formula  symmetry  functional  result
Zr2CBi  P63/mmc  DFT (r2SCAN)  C11 186 GPa; C12 117 GPa; C13 84.2 GPa; C33 207 GPa; C44 78.3 GPa
CaIrZnIn  #36  DFT (r2SCAN)  reflectance at 450 nm 51 %; reflectance at 550 nm 58 %; reflectance at 633 nm 61 %; reflectance at 650 nm 61 %
SrPu4O12  #12  r2SCAN+U  spin contribution to the total magnetic moment with SOC 9.48 μB per formula unit
Tl3CeBi3S8  #166  r2SCAN+rVV10  in-plane electron effective mass m*ab 20 m_0; electron mass parallel to the c-axis 31 m_0